First-principles data

| Compound | Space group | Functional | Remark | Result |
|---|---|---|---|---|
| triclinic RbBiHg2Br8 | #2 | r2SCAN+rVV10 | - | absolute value of the nuclear quadrupole coupling constant of bismuth 145 MHz; highest nuclear quadrupole resonance frequency of bismuth 23.7 MHz |
| monoclinic Sr2FeF7 | #14 | r2SCAN+U | - | E_f -3.6 eV/atom |
| orthorhombic Zr2TiIr2 | #71 | r2SCAN meta-GGA | - | ⟨V_Bader⟩(Zr) 14.6 Å3; ⟨V_Bader⟩(Ti) 11.8 Å3; ⟨V_Bader⟩(Ir) 25.9 Å3 |
| fluorite-type thulium dihydride | - | r2SCAN meta-GGA | - | mean atoms-in-molecules (AIM) charge on Tm 1.67 e; mean atoms-in-molecules (AIM) charge on H -0.83 e |
| monoclinic Sr4Pt2Zn3 | #12 | r2SCAN meta-GGA | - | calculated band gap with SOC 0.00 eV |
| trigonal Cs2NdTbTe4 | #164 | r2SCAN+rVV10 | 4f levels left out | energy above the convex hull 1 meV per atom; density ρ 5.61 g/cm^3; heat of formation with spin-orbit effects included -1.664 eV/atom |
| orthorhombic RhPd3Sb2 | #72 | r2SCAN meta-GGA | - | real part of the dielectric function at 633 nm -5.1; imaginary part of the relative permittivity at 633 nm 19 |
| tetragonal SrY2Au2 | #127 | r2SCAN meta-GGA | - | ⟨V_Bader⟩(Sr) 22.7 Å3; ⟨V_Bader⟩(Y) 19.0 Å3; ⟨V_Bader⟩(Au) 37.4 Å3 |
| Ba2AgZn3Ga4 | P-4m2 | r2SCAN meta-GGA | - | real part of the dielectric function at 633 nm -6.8; imaginary part of the relative permittivity at 633 nm 15 |
| tetragonal LaRhCuSn2 | #129 | r2SCAN meta-GGA | - | cell volume per atom 22 Å3/atom |
| triclinic Rb2In2B2P4O16(OH)2 | #2 | r2SCAN meta-GGA | - | shear modulus G 32.2 GPa; E-modulus 82.5 GPa; lateral contraction ratio ν 0.28; density ρ 3.72 g/cm^3; bulk modulus under hydrostatic loading 60.1 GPa; Ranganathan–Ostoja-Starzewski anisotropy index 1.0 |
| monoclinic ZrPd6Pt2 | #12 | r2SCAN meta-GGA | - | Zr 4d orbital occupancy per atom 2.7; band center ε_4d − EF of occupied Zr states -3.19 eV; Pd 4d orbital occupancy per atom 9.3; band center ε_4d − EF of occupied Pd states -2.65 eV; Pt 5d orbital occupancy per atom 9.0; band center ε_5d − EF of occupied Pt states -2.94 eV |
| triclinic Au4Ge2Bi3 | #2 | r2SCAN meta-GGA | - | width of the photon-energy range with hyperbolic dispersion 0.00 eV; interband ε2 averaged over 800–2500 nm 64 |
| Mg4In5Ga | P-1 | r2SCAN meta-GGA | - | interband part of Im ε(ω) at a photon energy of 0.5 eV 171; interband part of Im ε(ω) at a photon energy of 0.75 eV 85; interband part of Im ε(ω) at a photon energy of 1 eV 62; interband part of Im ε(ω) at a photon energy of 1.25 eV 45; interband part of Im ε(ω) at a photon energy of 1.5 eV 33; interband part of Im ε(ω) at a photon energy of 2 eV 20 |
| tetragonal Rb3Pa2Se5Cl2 | #139 | r2SCAN+rVV10 | - | ⟨V_Bader⟩(Rb) 30.2 Å3; ⟨V_Bader⟩(Pa) 20.1 Å3; ⟨V_Bader⟩(Se) 38.3 Å3; ⟨V_Bader⟩(Cl) 38.4 Å3 |
| hexagonal Ca3Ga2Al3 | #194 | r2SCAN meta-GGA | - | C_abs/V of a small sphere in water (400–700 nm) 16 μm²/μm³; C_abs/V of a small sphere in water (700–1350 nm) 4.9 μm²/μm³ |
| orthorhombic BaPd5Ga3 | #63 | r2SCAN meta-GGA | - | interband part of Im ε(ω) at a photon energy of 0.5 eV 84; interband part of Im ε(ω) at a photon energy of 0.75 eV 57; interband part of Im ε(ω) at a photon energy of 1 eV 36; interband part of Im ε(ω) at a photon energy of 1.25 eV 27; interband part of Im ε(ω) at a photon energy of 1.5 eV 20; interband part of Im ε(ω) at a photon energy of 2 eV 15 |
| monoclinic Ca4Ru2O9 | #14 | r2SCAN shifted to the HSE06 gap | - | refractive index n (λ → ∞) 2.36; clamped-ion dielectric permittivity ε(∞) 5.58; refractive index at 589 nm 2.57; double refraction at long wavelengths 0.039; birefringence at 589 nm 0.058; absorption threshold for vertical transitions at α = 1 μm⁻¹ 2.72 eV |
| monoclinic NaLiGe2F6 | #15 | r2SCAN meta-GGA | - | me* 1.40 m₀ |
| trigonal BaNi(PO4)2 | #147 | r2SCAN+U | - | E_f -2.3 eV/atom |
| trigonal La6MgGe2Se14 | #143 | r2SCAN+rVV10 | - | C11 93.6 GPa; C12 34.7 GPa; C13 42.3 GPa; C33 89.5 GPa; C44 33.9 GPa; C14 -1.4 GPa |
| Pb2(PO4)I | P21/c | r2SCAN meta-GGA | - | energy above the convex hull 0.0 meV per atom; energy of cohesion 4.55 eV/atom; density ρ 6.52 g/cm^3; heat of formation with spin-orbit effects included -1.754 eV/atom |
| tetragonal LaNi10Si2 | #129 | r2SCAN meta-GGA | - | La 5d orbital occupancy per atom 2.6; band center ε_5d − EF of occupied La states -3.07 eV; La 4f orbital occupancy per atom 0.3; band center ε_4f − EF of occupied La states -1.99 eV; Ni 3d orbital occupancy per atom 8.9; band center ε_3d − EF of occupied Ni states -2.01 eV |
| rhombohedral GaSb (gallium(III) antimonide) | #166 | r2SCAN+rVV10 shifted to the HSE06 gap | - | calculated optical absorption onset relative to Eg 0.36 eV; absorption threshold for vertical transitions at α = 10 μm⁻¹ 1.68 eV; 589 nm absorption coefficient due to k-conserving transitions 44 per μm; ideal solar cell efficiency η (thickness L = 0.5 μm, direct absorption) 11.7 % |